{"formula": "CaMg3Zn3", "sg": "P21/m", "xc": "r²SCAN", "real part of the dielectric constant at a wavelength of 633 nm": -14, "ε″(633 nm)": 20}
{"formula": "TiVPt2", "sg": "P4/mmm, no. 123", "xc": "r²SCAN", "real part of the dielectric constant at a wavelength of 633 nm": -5.1, "ε″(633 nm)": 35}
{"formula": "Ti2Nb2C3", "sg": "C2/m, no. 12", "xc": "r²SCAN", "real part of the dielectric constant at a wavelength of 633 nm": 2.1, "ε″(633 nm)": 19}
{"formula": "MgBi2", "sg": "C2/m", "xc": "r²SCAN+rVV10", "real part of the dielectric constant at a wavelength of 633 nm": -7.7, "ε″(633 nm)": 15}
{"formula": "Zr2RuGe2", "sg": "C2/m, no. 12", "xc": "r²SCAN", "real part of the dielectric constant at a wavelength of 633 nm": 7.6, "ε″(633 nm)": 22}
{"formula": "SnNb5Se8", "sg": "C2/m, no. 12", "xc": "r²SCAN", "real part of the dielectric constant at a wavelength of 633 nm": 3.0, "ε″(633 nm)": 16}
{"formula": "Pd6Ag5Te", "sg": "Immm, no. 71", "xc": "r²SCAN", "real part of the dielectric constant at a wavelength of 633 nm": -7.7, "ε″(633 nm)": 16}
{"formula": "Ca2Pt2Ge", "sg": "Fdd2, no. 43", "xc": "r²SCAN", "real part of the dielectric constant at a wavelength of 633 nm": -2.0, "ε″(633 nm)": 13}
{"formula": "Ir4Ag2B3", "sg": "Amm2, no. 38", "xc": "r²SCAN", "real part of the dielectric constant at a wavelength of 633 nm": 1.5, "ε″(633 nm)": 15}
{"formula": "NiAuSn4", "sg": "P21/c", "xc": "r²SCAN", "real part of the dielectric constant at a wavelength of 633 nm": -14, "ε″(633 nm)": 33}
{"formula": "La8CuGa2", "sg": "C2/m", "xc": "r²SCAN", "real part of the dielectric constant at a wavelength of 633 nm": -9.3, "ε″(633 nm)": 26}
{"formula": "La2Pd4InSb3", "sg": "P-4m2, no. 115", "xc": "r²SCAN", "real part of the dielectric constant at a wavelength of 633 nm": 1.5, "ε″(633 nm)": 15}
{"formula": "Y2ScIn", "sg": "Imm2, no. 44", "xc": "r²SCAN", "real part of the dielectric constant at a wavelength of 633 nm": 1.1, "ε″(633 nm)": 18}
{"formula": "V2Co2Zn", "sg": "P4/mbm", "xc": "r²SCAN", "real part of the dielectric constant at a wavelength of 633 nm": 1.4, "ε″(633 nm)": 36}
{"formula": "ScPtGa4", "sg": "Cmcm, no. 63", "xc": "r²SCAN", "real part of the dielectric constant at a wavelength of 633 nm": 0.02, "ε″(633 nm)": 30}
{"formula": "Sr2Rh3Pt", "sg": "R-3m, no. 166", "xc": "r²SCAN", "real part of the dielectric constant at a wavelength of 633 nm": -13, "ε″(633 nm)": 18}
{"formula": "CoZn", "sg": "P4/nmm, no. 129", "xc": "r²SCAN", "real part of the dielectric constant at a wavelength of 633 nm": -6.0, "ε″(633 nm)": 18}
{"formula": "Ag5TeS6", "sg": "C2/m, no. 12", "xc": "r²SCAN", "real part of the dielectric constant at a wavelength of 633 nm": 6.1, "ε″(633 nm)": 11}
{"formula": "NiCu2Zn", "sg": "P4/mmm, no. 123", "xc": "r²SCAN", "real part of the dielectric constant at a wavelength of 633 nm": -5.7, "ε″(633 nm)": 28}
{"formula": "MgNbZnIn", "sg": "Pmmm, no. 47", "xc": "r²SCAN", "real part of the dielectric constant at a wavelength of 633 nm": 6.5, "ε″(633 nm)": 18}
{"formula": "Y2IrPt3Al4", "sg": "P-4m2, no. 115", "xc": "r²SCAN", "real part of the dielectric constant at a wavelength of 633 nm": -3.7, "ε″(633 nm)": 16}
{"formula": "Ba2AgGa3Ge4", "sg": "P-4m2", "xc": "r²SCAN", "real part of the dielectric constant at a wavelength of 633 nm": 3.7, "ε″(633 nm)": 23}
{"formula": "HfRhPdIn", "sg": "F-43m", "xc": "r²SCAN", "real part of the dielectric constant at a wavelength of 633 nm": 2.3, "ε″(633 nm)": 7.6}
{"formula": "Sc3Pd2Al4", "sg": "C2/m", "xc": "r²SCAN", "real part of the dielectric constant at a wavelength of 633 nm": -5.4, "ε″(633 nm)": 15}